Crystal, Space group, Method, Remark, Heat of formation [eV per atom]
KAuF₆, R3̄, vdW-DF-C09, -, -1.62
Co₅As, Cmmm, HSE06 hybrid DFT, doubtful: the cell isn't fully relaxed, -0.11
In₄GaN₅, R3m, HSE06 hybrid DFT, doubtful: it includes the strain energy of another functional's geometry, 0.01
Al3BP3Sb, P3m1, HSE06 hybrid DFT, -, -0.19